Computed values

Interstitial Ta in 4H-SiC (P63mc) (4H polytype, charge +2, spin 1/2, about Cs symmetry, nucleus: C with 4 Si at 1.77 to 1.90 Å, 4.09 Å from the atom with the most spin, mean of 2 alike) was studied in PBEsol on HSE06 geometries, where its ¹³C Fermi contact term a equals 10.1 MHz, its b(¹³C) (where A∥ = a + 2b) equals 1.36 MHz and its Voronoi spin population of the atom equals 0.011 electrons.
Within DD-PBE0 on HSE06 geometries, substitutional Cd in diamond (C) (charge +1, spin 3/2, about Td symmetry, nucleus: C with 4 C at 1.49 to 1.56 Å, 1.49 Å from the atom with the most spin, mean of 12 alike) is found to have a ¹³C Fermi contact term a of -5.20 MHz, a b(¹³C) (where A∥ = a + 2b) of 0.81 MHz and a Voronoi spin population of the atom of 0.011 electrons.